Within rigid-ion Morse (force field), Cu2O (Pn-3m, #224) is found to have a softest optical mode frequency at q = 0 (negative if unstable) of -32.35 cm-1.

Within SevenNet-l3i5 (machine-learned potential), Re6IrPd (P-6m2, #187) is found to have a volume of 14.9 A^3/atom.

Within AM05, rock-salt HfC (Fm-3m, #225) (+1.5% axial strain in the [001] direction) (remark: doubtful: the differences between the cells may be largely numerical noise or rounding; without LO-TO splitting) is found to have a highest phonon wavenumber at q = 0 (without LO–TO splitting) of 471 cm-1.

Na2MgZnAs2 (P-4m2) (+2% biaxial strain in the (001) plane) was studied in DFT (LDA), where its softest optical mode frequency at q = 0 (negative if unstable) equals 99.15 cm-1.